Compound, Case, Method, Substitution energy [eV]
β-W-type InNb₃, "Fe_Nb center, 1 of 24 replaced", HSE06, 0.08